DFT results

1. ordered Sc2Te2.5Se0.5 (space group C2): PET-OMAD-S (machine-learned potential) bulk modulus 52 GPa
2. LiSbF6 (space group Fm-3m): r²SCAN+D3(BJ)-ATM ε(0) 4.6
3. TiWS2Te2 (space group P-6m2), ε_[11-20] = -2%, uniaxial: DFT (LDA) (remark: doubtful) net spin moment 0.01 μB/atom
4. tI16-B2CO, at 10 gigapascals: DD-RSH-CAM calculated bandgap 5.09 eV
5. In6P3AsSb2 (space group P3m1): DFT (r2SCAN) cell volume per atom 29.2 Å^3/atom
6. MgCd2S2Se (space group I-4m2): WC cell volume per atom 25.3 Å^3/atom
7. K2SnSe3 (space group P-1): DFT (r2SCAN) (remark: without LO-TO splitting) highest Γ-point phonon frequency 267 cm⁻¹
8. La2Te2S (space group R-3m): DFT (LDA) cell volume per atom 33.2 Å^3/atom
9. Ti6BAs2 (space group P-62m): DFT (LDA) cell volume per atom 14.0 Å^3/atom
10. Y2W2Se9 (space group P-1): PET-OMAD-S (machine-learned potential) (remark: without LO-TO splitting) highest Γ-point phonon frequency 301 cm⁻¹
11. ordered Sc3Cu2Al0.5In0.5 (space group I4/mmm): PET-OMat-S (machine-learned potential) ΔH_f -0.33 eV atom⁻¹
12. BaIr2Pd (space group R3m): MACE-MPA-0 (machine-learned potential) lowest zone-center optical phonon frequency (negative if imaginary) 46.46 cm⁻¹
13. SnAgIn (space group P4/nmm): DFT-PBEsol density of states within about 0.2 eV of the Fermi energy 0.352 states/eV per atom, Drude ħω_p (rms average over x, y and z) 7.014 eV, Drude ħω_p (ab-plane component) 7.750 eV, ω_p ∥ c 5.239 eV, bulk resistivity × MFP, directional mean 11.91 10⁻¹⁶ Ω m², basal-plane ρλ 9.820 10⁻¹⁶ Ω m²
14. 3R-NbSe2 (space group R3m), ε_[11-20] = -0.5%, uniaxial: rVV10 lowest zone-center optical phonon frequency (negative if imaginary) 123.2 cm⁻¹
15. LaPtAsO6 (space group P312): DFT (LDA) lowest zone-center optical phonon frequency (negative if imaginary) 123.3 cm⁻¹, mean electronic dielectric constant ε_∞ 5.052, n_avg (long-wavelength limit, mean over directions) 2.248, birefringence Δn (n_e − n_o) -0.241
16. Cu3BiSe4 (space group C2/m): PET-OMAD-S (machine-learned potential) lowest zone-center optical phonon frequency (negative if imaginary) -39.38 cm⁻¹